{"formula": "atomic O adsorbed on Si/Ti-terminated C54-TiSi2(131) (axes a < b < c)", "xc": "rev-vdW-DF2", "shortest bond from adsorbate O to surface Si [Å]": 1.70, "shortest bond from adsorbate O to surface Ti [Å]": 2.04}